derived from the RPA on formation and cohesion (on PBEsol's orbitals) gives Cu2MgSnS4 (#121) a formation energy per S atom by the RPA of -1.50 eV. derived from the RPA on formation and cohesion (on PBEsol's orbitals) predicts that BeAl2S4 (#82) has a formation energy per S atom by the RPA of -2.29 eV. derived from the RPA on formation and cohesion (on PBEsol's orbitals) gives chalcopyrite CuGaS2 (I-42d) a formation energy per S atom by the RPA of -1.44 eV.